First-principles data

crystal  system  method  distance from the Cr solute to the nearest Ru atom [Å]  Bader partial charge of the Cr impurity atom [e]  on-site moment of the Cr solute by Hirshfeld population analysis [μB]  Voronoi atomic volume of segregated Cr [Å^3]
Cr-doped (11-22)[1-100] symmetric tilt GB in hcp Ru  most energetically favourable site, 1 impurity atom per 0.95 nm²  r2SCAN meta-GGA  2.62  0.86  2.33  14.2